MACE-MPA-0 (machine-learned potential) run on orthorhombic perovskite scandium aluminate finished: energy of formation = -3.4 eV per atom
r²SCAN run on VTaS₅ (space group I4mm) (remark: doubtful: it includes the strain energy of another functional's geometry) finished: energy of formation = -0.5 eV per atom